Calculated properties

Within r2SCAN, tetragonal Na2Ba2OTe2 [I4/mmm, #139] is found to have a theoretical Kane energy parameter of the lowest vertical band-to-band transition of 0.00 eV.
Within r2SCAN, orthorhombic Mg2Cu [Pnma, #62] (wavelength: 633, thickness: 10) is found to have a spectrally averaged (700–1350 nm) volume-normalised absorption of a small nanosphere in water of 1.4 μm² per μm³ and a mean imaginary relative permittivity ε″ due to interband transitions in the 800–2500 nm range of 56.0.